- Hf2VCN2 [P3m1], Ti substituting for Hf (next to 6 N), 1 in 8: HSE06 (remark: doubtful: the cells may differ in a second way, such as a distortion that only some of them made, so their differences needn't come from the stated change) density of electronic states g(E) within roughly 0.4 eV on either side of the Fermi level 0.257 states/eV per atom
- (1 0 0)-oriented NbMo₄ surface [I4/m], thickness t = 10.6 Å: PBEsol calculated VBM–CBM gap 0.00 eV